Crystal & Symmetry & Functional & Plasma frequency [eV] & rms Fermi velocity ⟨v_F²⟩^(1/2) [×10⁵ m/s] & Figure of merit ρ$_{0λ}$ [×10⁻¹⁶ Ω m²] & Smallest intraband plasma frequency [eV] & Maximum Drude plasma frequency [eV] & Product of resistivity and electron mean free path along the most favourable axis [×10⁻¹⁶ Ω m²] \\
\hline
ordered Ga$_{0.4}$Al$_{0.6}$ & R$\bar{3}$m & DFT-r2SCAN & 11.66 & 15.0 & 5.72 & 11.50 & 11.97 & 5.61 \\
La2YAu2Zn2Si4 & Immm & DFT-r2SCAN & 3.58 & 5.26 & 21.0 & 3.05 & 3.86 & 18.3 \\